Simulation summary

At the r²SCAN+U level, Cr1 F6 Mn1 Na1 (space group P321) (temp. 300 K) shows a frequency below which heat is carried (50%) of 45 cm-1 and a frequency below which heat is carried (90%) of 130 cm-1.

At the r²SCAN+SOC level, electrons in CdO (space group F-43m) (remark: The undoped crystal's own electrons and holes change the coefficient by 10 μV/K or more up to 10¹⁸ per cm³ at 300 K, up to 10¹⁹ at 600 K and up to 10¹⁹ at 900 K, and the second set's often at heavier doping and lower temperature too. Those values hang on the gap, and on giving electrons and holes the same relaxation time. r2SCAN usually makes a gap too narrow. HSE06 gives these bands a gap of 0.97 eV) shows a Seebeck coefficient at 300 K (doping 1e+18 per cm³) of -90 μV/K and a Seebeck coefficient at 300 K (doping 1e+19 per cm³) of -58 μV/K.